{"compound": "MgPb intermetallic", "space_group": "P4/mmm", "system": "+3.6% equibiaxial strain in (001)", "method": "DFT-PBE", "a [angstrom]": 3.828, "cell length c [angstrom]": 3.662, "theoretical density [g cm⁻³]": 7.163, "average nearest-neighbour interatomic distance [angstrom]": 3.268, "shortest Pb nearest-neighbour distance [angstrom]": 3.268, "longest Pb bond length in the first coordination shell [angstrom]": 3.828}
{"compound": "Zn2SSe", "space_group": "P3m1", "method": "HSE06@PBE", "calculated VBM–CBM gap [eV]": 2.61}